PBE0-1/3 predicts that BaSrScSbO6 in Cm (remark: doubtful: the cell and its end members may not have kept one structure) has an energy of mixing from Sr2ScSbO6 and Ba2ScSbO6 in the C2/m structure of 10.99 meV/atom.